{"compound": "gas-phase reaction In(acnac) → In + acnac", "system": "acnac: 4-methylamino-3-penten-2-onato", "method": "ωB97M(2)//PBE0-D3(BJ)", "remark": "not checked against measurements; spin-orbit coupling is treated only roughly", "bond dissociation enthalpy at 298 K [kJ/mol]": 352.9}
{"compound": "gas-phase reaction InMe2(Me-amd) → InMe(Me-amd) + Me", "system": "Me-amd: N,N'-dimethylacetamidinato", "method": "CCSD(T)//PBE0-D3(BJ)", "remark": "not checked against measurements", "bond dissociation enthalpy at 298 K [kJ/mol]": 273.1}
{"compound": "gas-phase reaction NbEt5 → NbEt4 + Et", "method": "ωB97M(2)//PBE0-D3(BJ)", "remark": "not checked against measurements", "bond dissociation enthalpy at 298 K [kJ/mol]": 196.4}
{"compound": "the gas-phase reaction InEt2 → InEt + Et", "method": "PBE0-D3(BJ)", "remark": "not checked against measurements", "bond dissociation enthalpy at 298 K [kJ/mol]": 93.9, "reaction entropy at 298 K and 1 bar [J/(mol K)]": 165}